Computed values

cubic Sc2C (Fd-3m) / DFT (r2SCAN) / density of states within about 0.4 eV of the Fermi energy: 0.650 states/eV per atom